α-quartz silica [P3221], Mg-H pair (Mg_{Si}–H_{i}), charge 0, spin 1/2, about C1 symmetry, nucleus: O with 2 Si at 1.61 to 1.62 Å, 5.06 Å from the atom with the most spin
functional: r²SCAN on HSE06 geometries
¹⁷O quadrupolar coupling constant CQ: -4.84 MHz
local spin population from Voronoi analysis: 0.045 electrons

monoclinic hafnium oxide, N-vacancy pair (N_{O}–V_{O}), charge 0, spin 1/2, on the O site with 4 Hf at a mean 2.20 Å and the O site with 3 Hf at a mean 2.08 Å, about C1 symmetry, nucleus: O with 3 Hf at 2.05 to 2.12 Å, 3.62 Å from the atom with the most spin
functional: r²SCAN on HSE06 geometries
¹⁷O quadrupolar coupling constant CQ: 0.80 MHz
local spin population from Voronoi analysis: 0.043 electrons